First-principles data

r²SCAN gives orthorhombic KGeTaO$_5$ in #33 an E$_{form}$ of -2.5 eV per atom. r²SCAN predicts that tetragonal Cu$_2$Zr$_2$Mg in #127 has an E$_{form}$ of -0.1 eV per atom. r²SCAN gives trigonal MgCu$_2$Te$_2$ in #164 an E$_{form}$ of -0.4 eV per atom. HSEsol gives BaBeS2 in I-42d an E$_{form}$ of -1.7 eV per atom. r²SCAN gives monoclinic AuLaN$_2$ in #12 (nonmagnetic calculation) an E$_{form}$ of -0.6 eV per atom. r²SCAN predicts that triclinic In$_7$GaGe$_7$O$_{28}$C in #1 has an E$_{form}$ of -1.8 eV per atom. GGA-PBEsol gives tetragonal zirconium silicon selenide in #129 an E$_{form}$ of -1.2 eV per atom. r²SCAN gives orthorhombic Zn$_3$Ni$_2$Zr in #44 an E$_{form}$ of -0.3 eV per atom. r²SCAN predicts that rhombohedral In$_6$CdHgGe$_6$Sb$_2$O$_{28}$ in #166 has an E$_{form}$ of -1.7 eV per atom. r2SCANh gives cubic FeMnVSi in #216 an E$_{form}$ of -0.2 eV per atom. B3LYP predicts that triclinic PbCd$_7$BeSi$_7$As$_{12}$P$_4$ in #1 has an E$_{form}$ of -0.2 eV per atom. r²SCAN gives Mg4MnTaN6 in C2 an E$_{form}$ of -1.0 eV per atom. r2SCAN+rVV10 predicts that monoclinic Ni$_{23}$Ge$_6$Se$_4$ in #8 has an E$_{form}$ of -0.3 eV per atom. r²SCAN predicts that tetragonal Ta$_2$InBa$_4$TlO$_{12}$ in #83 has an E$_{form}$ of -2.8 eV per atom. r²SCAN predicts that hexagonal AlNi$_2$Si in #194 has an E$_{form}$ of -0.6 eV per atom. HSE gives Gd4Si3O12 in I-43d an E$_{form}$ of -3.3 eV per atom. r²SCAN gives tetragonal TiMn$_3$N$_4$ in #121 an E$_{form}$ of -0.8 eV per atom. r²SCAN gives trigonal Sn$_3$Ga$_8$O$_{16}$ in #164 an E$_{form}$ of -1.9 eV per atom. r2SCAN+U gives tetragonal MnZnTeO$_6$ in #102 an E$_{form}$ of -1.5 eV per atom. r²SCAN gives Ni8Cu3Ga4Sn2Ge2 in R-3m an E$_{form}$ of -0.2 eV per atom. r2SCAN+rVV10 gives SmI3 in Cmcm an E$_{form}$ of -1.6 eV per atom. In the lab, SmI3 (R-3) shows a formation enthalpy of -148.2 kcal/mol (298 K). r²SCAN gives tetragonal Mg$_2$Cu$_6$Na$_4$As$_4$SeS$_{12}$ in #121 an E$_{form}$ of -0.6 eV per atom. r2SCAN+rVV10 predicts that hexagonal CuSr$_2$SiI in #194 has an E$_{form}$ of -0.9 eV per atom. r²SCAN predicts that Hf4O7(CO3) in P-1 has an E$_{form}$ of -3.3 eV per atom.